Simulation summary

We ran GGA-PBEsol on a (110)-oriented surface of Fe<sub>3</sub>Ni<sub>4</sub> (Immm, #71) (thickness t = 10.1 Å) and found that its WF is 5.10 eV.
When the point defect As<sub>Ge</sub> (6-fold site) in Al<sub>6</sub>Ge<sub>5</sub> (R-3c, #167) (1/30 substitution) is calculated with HSE, the substitution energy is 0.13 eV.
We ran HSE on CuHg2GaS4 (I-4) and found that its calculated widest gap in the density of states around E<sub>F</sub> is 1.045 eV and its calculated energy separation between the highest filled and lowest empty states is 1.045 eV.
When the (100) surface of Fr2TaOCl5 (I4mm) (3.5 Å film) is calculated with SOGGA, the EA is 3.44 eV.